At the G0W0@ωB97X-D3(BJ)//ωB97X-D3(BJ) level, gaseous HfF(NH2) (name: amidofluorohafnium) (remark: not checked against measurements; the spin-orbit correction may lower a closed shell slightly too much) shows an ionization energy of occupied level 1, counted from the highest, degenerate levels grouped of 7.0 eV, an ionization energy of occupied level 2, counted from the highest, degenerate levels grouped of 10.6 eV, an ionization energy of occupied level 3, counted from the highest, degenerate levels grouped of 13.6 eV, an ionization energy of occupied level 4, counted from the highest, degenerate levels grouped of 14.8 eV, an ionization energy of occupied level 5, counted from the highest, degenerate levels grouped of 15.3 eV and an ionization energy of occupied level 6, counted from the highest, degenerate levels grouped of 16.9 eV.
At the G0W0@ωB97X-D3(BJ)//ωB97X-D3(BJ) level, gaseous W(CF3)F5 (name: pentafluoro(trifluoromethyl)tungsten) (remark: not checked against measurements) shows an ionization energy of occupied level 1, counted from the highest, degenerate levels grouped of 12.4 eV, an ionization energy of occupied level 2, counted from the highest, degenerate levels grouped of 15.5 eV, an ionization energy of occupied level 3, counted from the highest, degenerate levels grouped of 15.8 eV, an ionization energy of occupied level 4, counted from the highest, degenerate levels grouped of 16.2 eV, an ionization energy of occupied level 5, counted from the highest, degenerate levels grouped of 16.5 eV and an ionization energy of occupied level 6, counted from the highest, degenerate levels grouped of 17.1 eV.
At the G0W0@ωB97X-D3(BJ)//ωB97X-D3(BJ) level, gaseous BMe2(NSi2H6) (name: (disilylamino)dimethylborane) shows an ionization energy of occupied level 1, counted from the highest, degenerate levels grouped of 10.4 eV, an ionization energy of occupied level 2, counted from the highest, degenerate levels grouped of 11.0 eV, an ionization energy of occupied level 3, counted from the highest, degenerate levels grouped of 12.0 eV, an ionization energy of occupied level 4, counted from the highest, degenerate levels grouped of 12.2 eV, an ionization energy of occupied level 5, counted from the highest, degenerate levels grouped of 12.6 eV and an ionization energy of occupied level 6, counted from the highest, degenerate levels grouped of 12.9 eV.
According to G0W0@ωB97X-D3(BJ)//ωB97X-D3(BJ), gaseous As(NEtMe)2(OH) (name: bis(ethylmethylamino)(hydroxy)arsine) has an ionization energy of occupied level 1, counted from the highest, degenerate levels grouped of 8.2 eV, an ionization energy of occupied level 2, counted from the highest, degenerate levels grouped of 8.7 eV, an ionization energy of occupied level 3, counted from the highest, degenerate levels grouped of 10.5 eV, an ionization energy of occupied level 4, counted from the highest, degenerate levels grouped of 11.1 eV, an ionization energy of occupied level 5, counted from the highest, degenerate levels grouped of 12.0 eV and an ionization energy of occupied level 6, counted from the highest, degenerate levels grouped of 12.3 eV.
At the G0W0@ωB97X-D3(BJ)//ωB97X-D3(BJ) level, gaseous Ru(C6H6)2 (name: bis(benzene)ruthenium) (remark: not checked against measurements) shows an ionization energy of occupied level 1, counted from the highest, degenerate levels grouped of 6.4 eV, an ionization energy of occupied level 2, counted from the highest, degenerate levels grouped of 7.2 eV, an ionization energy of occupied level 3, counted from the highest, degenerate levels grouped of 7.7 eV, an ionization energy of occupied level 4, counted from the highest, degenerate levels grouped of 9.1 eV, an ionization energy of occupied level 5, counted from the highest, degenerate levels grouped of 10.8 eV and an ionization energy of occupied level 6, counted from the highest, degenerate levels grouped of 11.0 eV.
At the G0W0@ωB97X-D3(BJ)//ωB97X-D3(BJ) level, gaseous SiH(NCO) (name: hydrido(isocyanato)silicon) shows an ionization energy of occupied level 1, counted from the highest, degenerate levels grouped of 9.3 eV, an ionization energy of occupied level 2, counted from the highest, degenerate levels grouped of 12.0 eV, an ionization energy of occupied level 3, counted from the highest, degenerate levels grouped of 12.4 eV, an ionization energy of occupied level 4, counted from the highest, degenerate levels grouped of 14.3 eV, an ionization energy of occupied level 5, counted from the highest, degenerate levels grouped of 16.3 eV and an ionization energy of occupied level 6, counted from the highest, degenerate levels grouped of 17.7 eV.
At the G0W0@ωB97X-D3(BJ)//ωB97X-D3(BJ) level, gaseous AsClBr2 (name: dibromochloroarsine) shows an ionization energy of occupied level 1, counted from the highest, degenerate levels grouped of 10.3 eV, an ionization energy of occupied level 2, counted from the highest, degenerate levels grouped of 10.7 eV, an ionization energy of occupied level 3, counted from the highest, degenerate levels grouped of 11.1 eV, an ionization energy of occupied level 4, counted from the highest, degenerate levels grouped of 11.9 eV, an ionization energy of occupied level 5, counted from the highest, degenerate levels grouped of 12.2 eV and an ionization energy of occupied level 6, counted from the highest, degenerate levels grouped of 13.4 eV.
At the G0W0@ωB97X-D3(BJ)//ωB97X-D3(BJ) level, gaseous Ru(C4H6) (name: (butadiene)ruthenium) (remark: not checked against measurements) shows an ionization energy of occupied level 1, counted from the highest, degenerate levels grouped of 6.4 eV, an ionization energy of occupied level 2, counted from the highest, degenerate levels grouped of 7.3 eV, an ionization energy of occupied level 3, counted from the highest, degenerate levels grouped of 8.6 eV, an ionization energy of occupied level 4, counted from the highest, degenerate levels grouped of 9.5 eV, an ionization energy of occupied level 5, counted from the highest, degenerate levels grouped of 10.9 eV and an ionization energy of occupied level 6, counted from the highest, degenerate levels grouped of 12.7 eV.
At the G0W0@ωB97X-D3(BJ)//ωB97X-D3(BJ) level, gaseous BH2(NiPr2) (name: (diisopropylamino)borane) shows an ionization energy of occupied level 1, counted from the highest, degenerate levels grouped of 9.4 eV, an ionization energy of occupied level 2, counted from the highest, degenerate levels grouped of 11.3 eV, an ionization energy of occupied level 3, counted from the highest, degenerate levels grouped of 11.8 eV, an ionization energy of occupied level 4, counted from the highest, degenerate levels grouped of 12.2 eV, an ionization energy of occupied level 5, counted from the highest, degenerate levels grouped of 13.0 eV and an ionization energy of occupied level 6, counted from the highest, degenerate levels grouped of 13.4 eV.
According to G0W0@ωB97X-D3(BJ)//ωB97X-D3(BJ), gaseous Zr(MeCp) (name: (methylcyclopentadienyl)zirconium) (remark: not checked against measurements; a ground state's spin is unsure) has an ionization energy of occupied level 1, counted from the highest, degenerate levels grouped of 5.5 eV, an ionization energy of occupied level 2, counted from the highest, degenerate levels grouped of 5.7 eV, an ionization energy of occupied level 3, counted from the highest, degenerate levels grouped of 8.5 eV, an ionization energy of occupied level 4, counted from the highest, degenerate levels grouped of 8.8 eV, an ionization energy of occupied level 5, counted from the highest, degenerate levels grouped of 9.1 eV and an ionization energy of occupied level 6, counted from the highest, degenerate levels grouped of 12.3 eV.
According to G0W0@ωB97X-D3(BJ)//ωB97X-D3(BJ), gaseous Co(SiCl3) (name: (trichlorosilyl)cobalt) (remark: not checked against measurements) has an ionization energy of occupied level 1, counted from the highest, degenerate levels grouped of 8.7 eV, an ionization energy of occupied level 2, counted from the highest, degenerate levels grouped of 8.8 eV, an ionization energy of occupied level 3, counted from the highest, degenerate levels grouped of 9.1 eV, an ionization energy of occupied level 4, counted from the highest, degenerate levels grouped of 9.4 eV, an ionization energy of occupied level 5, counted from the highest, degenerate levels grouped of 10.1 eV and an ionization energy of occupied level 6, counted from the highest, degenerate levels grouped of 11.0 eV.
According to G0W0@ωB97X-D3(BJ)//ωB97X-D3(BJ), gaseous GeMe(NH2)3 (name: triamino(methyl)germane) has an ionization energy of occupied level 1, counted from the highest, degenerate levels grouped of 9.3 eV, an ionization energy of occupied level 2, counted from the highest, degenerate levels grouped of 9.6 eV, an ionization energy of occupied level 3, counted from the highest, degenerate levels grouped of 10.6 eV, an ionization energy of occupied level 4, counted from the highest, degenerate levels grouped of 11.7 eV, an ionization energy of occupied level 5, counted from the highest, degenerate levels grouped of 12.9 eV and an ionization energy of occupied level 6, counted from the highest, degenerate levels grouped of 13.4 eV.